{"compound": "pair of bare Pt(111) and, as its reference, amorphous SiO2 with 4.1 OH/nm²", "system": "initial uptake of HfCl4 after the inhibitor acetic acid (100 Pa; a layer with a one-molecule gap in each cell wherever it stays), precursor partial pressure 10 Pa", "method": "transition-state theory on r²SCAN+rVV10 (no better than guessing on published processes)", "remark": "this method missed its lab check on sticking probabilities; first steps on ideal surfaces, not a film's selectivity; one patch of a glass that a learned potential made; the slab has a lower form; this approach missed its lab check on selectivity; uptake on Pt(111) is rough; uptake on SiO2 may be too low", "log10 of the uptake rate on Pt(111) over that on SiO2 (150 °C)": 0.0}